Computed values

Si2 Ti1 (#63), isolated 1.14 nm thick (110) slab, 20-atomic-layer slab with two Si-terminated surfaces, each cleaved 0.40 Å above the underlying Si layer; r2SCAN; relaxed interlayer distance between layers 1 and 2 from the top 0.316 angstrom; relaxed interlayer distance between layers 2 and 3 from the top 0.778 angstrom; relaxed interlayer distance between layers 3 and 4 from the top 0.471 angstrom